First-principles data

The etch step (*NH)3SiF + HF(g) → (*NH)2SiF2 + *NH2 (HF breaking the Si-N back bond; NH in place of three of the site's O neighbours) on OH-terminated α-cristobalite SiO2(101) (4.9 single silanols/nm²) (surface unit cell of 1.63 nm²) was studied in transition-state theory on HSE06-D3(BJ)//r²SCAN+rVV10 (remark: r2SCAN+rVV10 missed its lab check on barriers), where its log10 of the rate of crossing the barrier in s⁻¹ (from the gas at 1 Torr, per free site, 25 °C) equals -6.7, its log10 of the rate of crossing the barrier in s⁻¹ (from the gas at 1 Torr, per free site, 250 °C) equals -2.9, its log10 of the rate of crossing the barrier in s⁻¹ (from the gas at 1 Torr, per free site, 600 °C) equals -0.9, its log10 of the rate constant of crossing the barrier in s⁻¹ (from the adsorbed state, 25 °C) equals -6.7, its log10 of the rate constant of crossing the barrier in s⁻¹ (from the adsorbed state, 250 °C) equals 1.3 and its log10 of the rate constant of crossing the barrier in s⁻¹ (from the adsorbed state, 600 °C) equals 5.5.